Calculated properties

Compound	Symmetry	Theory	Remark	Average electron effective mass [m₀]
PdTeO3	#11	r2SCAN+rVV10	-	0.64
K3Ta2AsO9	#164	DFT-r2SCAN	-	0.71
NaTlS5 (sodium thallium sulfide)	#8	HLE16	-	1.17
ordered Mg0.25Cd0.25Zn0.5S	#156	DFT-r2SCAN	-	0.21
NaAg4Br5 (sodium silver bromide)	#139	GFN1-xTB (tight binding)	-	0.56
Ca6SeTe5	#12	DFT-PBEsol	doubtful	0.35
ordered Cs1.5Li1.5Sb	#166	DFT-PBEsol	-	0.19
Pb4O2SBr2	#12	MS-PBEl	-	0.30